* Al2O3 layer on the (0001) surface of Al0.25Ga0.75N, Al atom (bonded to 3 N at 1.87 to 1.93 Å; 1.9 Å from the defect's centre; 3.5 Å into the Al0.25Ga0.75N from the interface at the Ga face (0001) of Al0.25Ga0.75N) at an N vacancy (charge 0; spin moment 1 μB; 4.0 Å into the Al0.25Ga0.75N from the interface at the Ga face (0001) of Al0.25Ga0.75N) in a stack: PBEsol ΔSCF on HSE06 geometries (remark: atoms' shifts narrowly missed their lab check; one small model of the interface; the glass has partly ordered; includes a move of the unpaired electrons, which photoemission may not show; the frozen core made Al's shifts 12% off in test molecules) screening part of the defect-induced Al 2p core-level shift (same atom, with vs. without the defect) -0.59 eV